DFT results

compound; system; method; shortest In-In distance within the cluster [Å]; shortest distance to a surface O atom [Å]; net Bader charge on the cluster [e]; net Hirshfeld spin moment on the cluster [μB]; adhesion energy against the free cluster frozen in this shape (positive if bound) [eV]
a 2-atom In cluster on W(110), with half a layer of O in threefold hollows (2×1); lowest flat-lying form; r²SCAN+rVV10; 3.14; 2.66; 0.73; 0.0; 4.24